compound & system & functional & Si-Sb distance (bond to the leaving group) [Å] & magnitude of the imaginary frequency [cm-1] & Si-O distance (forming bond) [Å] & angle between the forming bond and the bond to the leaving group [degrees] \\
\hline
the transition state in the aqueous oxidation of the Si-Sb bond of SiH2(OH)-SbH2 (a cluster model of antimony-doped silicon) by ClO⁻ & 3 further explicit waters, etchant at 1 mol/L, one-step oxidation; at this point: Si-O forms, Sb-O forms, Si-Sb breaks and O-Cl breaks & B3LYP-D4/C-PCM & 2.635 & 130 & 2.142 & 79 \\